{"formula": "Ti4PtC2", "sg": "Cmcm", "xc": "r2SCAN meta-GGA", "Pt-site V_zz [×10²¹ V/m²]": -27.7, "quadrupole asymmetry parameter for platinum": 0.86}
{"formula": "BaSi contact on In₂AsP(001)", "xc": "r2SCAN meta-GGA", "interface energy E_int [J m-2]": -0.66}
{"formula": "NiMn₂O₆ (nickel manganese oxide)", "sg": "P3̄1m", "xc": "HSE06 hybrid DFT", "maximum absolute local magnetic moment on Mn (atomic-sphere integration) [Bohr magnetons]": 2.69, "maximum absolute local magnetic moment on Ni (atomic-sphere integration) [Bohr magnetons]": 1.82, "maximum absolute local magnetic moment on O (atomic-sphere integration) [Bohr magnetons]": 0.44}
{"formula": "K6Na3GaSb4", "sg": "P63/mmc", "case": "K on Na's site, in the growth that favours it most", "xc": "r2SCAN+rVV10 with HSE06 band edges", "E_f(q = -2, E_F = E_VBM) [eV]": 3.08}